{"compound": "Zn2ZrSc3", "space_group": "P4/mmm, No. 123", "method": "r2SCAN meta-GGA", "interband ε2 (0.5 eV)": 58, "interband ε2 (0.75 eV)": 31, "interband ε2 (1 eV)": 25, "interband ε2 (1.25 eV)": 20, "interband ε2 (1.5 eV)": 17, "interband ε2 (2 eV)": 17}
{"compound": "AuPd", "space_group": "Pmma, No. 51", "method": "r2SCAN meta-GGA", "interband ε2 (3 eV)": 12, "interband ε2 (5 eV)": 5.1}
{"compound": "Sc3La", "space_group": "P-6m2, No. 187", "method": "r2SCAN meta-GGA", "interband ε2 (3 eV)": 9.4, "interband ε2 (5 eV)": 3.7}
{"compound": "ZnIr2B2", "space_group": "I4/mmm, No. 139", "method": "r2SCAN meta-GGA", "interband ε2 (3 eV)": 16, "interband ε2 (5 eV)": 9.4}
{"compound": "PrAsSe", "space_group": "P4/nmm", "method": "r2SCAN meta-GGA", "interband ε2 (3 eV)": 3.7, "interband ε2 (5 eV)": 12}
{"compound": "WB2", "space_group": "R-3m", "method": "r2SCAN meta-GGA", "interband ε2 (0.5 eV)": 44, "interband ε2 (0.75 eV)": 33, "interband ε2 (1 eV)": 27, "interband ε2 (1.25 eV)": 24, "interband ε2 (1.5 eV)": 19, "interband ε2 (2 eV)": 13}
{"compound": "Ni3Ca5", "space_group": "I4/mcm, No. 140", "method": "r2SCAN meta-GGA", "interband ε2 (3 eV)": 8.2, "interband ε2 (5 eV)": 2.1}
{"compound": "InRh2Hf2", "space_group": "P4/mbm, No. 127", "method": "r2SCAN meta-GGA", "interband ε2 (0.5 eV)": 75, "interband ε2 (0.75 eV)": 50, "interband ε2 (1 eV)": 40, "interband ε2 (1.25 eV)": 33, "interband ε2 (1.5 eV)": 21, "interband ε2 (2 eV)": 14}